1. interstitial fluorine at the Σ3 symmetric tilt grain boundary with (112) boundary plane and [1-10] tilt axis in fluorite CoSi₂, solute coverage of one atom per 1.04 nm²: RPBE (remark: not checked against measurements) segregation energy from its most stable form, which pushes one Co off its site into an interstice, in bulk CoSi2 (negative if bound) (most stable site) -1.31 eV
2. bixbyite In2O3 [Ia-3], Ga on In's site next to Mo on In's site, charge +2, spin 1/2, on the In site with 6 O at a mean 2.19 Å and the In site with 6 O at a mean 2.19 Å, about C1 symmetry: DFT-HSE06 integrated spin density summed over all Ga sites 0.00 electrons, integrated spin density summed over all In sites 0.03 electrons, integrated spin density summed over all Mo sites 0.82 electrons, integrated spin density summed over all O sites 0.15 electrons
3. Mg diffusion along the Σ19 (331)[1-10] symmetric tilt grain boundary in fcc Al: DFT-r2SCAN (remark: this method missed its lab check) activation energy Q for diffusion parallel to [1-10], incl. any defect formation 1.08 eV, activation energy Q for diffusion parallel to [11-6], incl. any defect formation 1.42 eV
4. gallium(III) nitride (GaN), P_N–As_N, global-minimum configuration found for each charge state: DFT-r2SCAN (remark: not checked against measurements) relaxation volume (charge state +2, electron reservoir at the VBM) 30.0 Å³, relaxation volume in charge state +2 with the Fermi level at the conduction band minimum 41.5 Å³, biaxial strain coefficient of the formation energy ((001) plane, tensile strain positive) in charge state +2, Fermi energy at the valence-band maximum -475 meV/%, strain derivative of the defect formation energy for uniaxial stress along [100] (tensile strain positive), charge state +2, E_F at the VBM, minimum over defect orientations -244 meV/%, maximum strain derivative of the defect formation energy over orientations, uniaxial tension along [100], charge state +2, Fermi level at the VBM 4 meV/%
5. Zr-doped wurtzite Al₀.₇₅Sc₀.₂₅N with Zr on 6.25% of cation sites and charge-compensating vacancies on 2.08% of cation sites, uniform switching path through layered-hexagonal, (0001) film, ε_biax = 0%, one quasirandom Al₃₂Sc₁₂Zr₃N₄₈ cell: r2SCAN+rVV10 (remark: this method missed its lab check; real films switch at far lower fields) forward intrinsic coercive field (maximum-slope estimate from the switching path) 20.6 MV/cm, E_c,int from the path's maximum slope, backward direction 20.0 MV/cm
6. gas-phase dissociative electron attachment e⁻ + Ti(C5Me5)H3 → TiH3⁻ + C5Me5: r2SCAN-D4//ωB97X-D3(BJ) (remark: not checked against measurements) thermochemical threshold at 0 K 2.78 eV
7. amorphous indium gallium zinc oxide with an atomic ratio of In:Ga:Zn = 2:1:1, O atom (bonded to 2 In and 1 Ga; 2.53 Å from the defect) at an O vacancy holding one H (charge +1; as H on metal; the missing O was bonded to 1 In, 2 Ga and 1 Zn; nearest metals Ga at 1.8 Å, Zn at 1.8 Å, In at 2.2 Å, Ga at 2.9 Å and In at 3.7 Å): DFT-r2SCAN (remark: not checked against measurements; a learned potential made the glass; without the cell's charged background, about 0.2 eV higher per unit of positive charge; with the core hole its sign may differ) initial-state ΔBE(O 1s) vs. the O mean in the defect-free film -0.45 eV, initial-state O 1s core-level shift (CLS) from the same atom's binding energy in the pristine structure 0.00 eV
8. dissociation of adsorbed CH₃NH₂ to adsorbed CH₃ and NH₂ on Sc/Si-terminated ScSi(010) (c < a < b setting): RPBE//rev-vdW-DF2 E_a from the adsorbed reactant 1.50 eV, apparent activation barrier, referenced to the gas-phase reactant 0.84 eV